Computed values

Formula; System; Theory; Remark; Energy of the transition state relative to the neutral site alone and HF in the gas [eV]; Energy of the final state relative to the neutral site alone and HF in the gas [eV]
a regular Si-Si bond near the interface of SiO2 on Si(001) (model 2); 1.9 Å into the Si from interface 1, total charge 0, reaction: Si-Si + HF → Si-F + H-Si; r²SCAN; "one path at one site in one model; an end point may not be fully relaxed; not checked against measurements"; 1.39; -0.99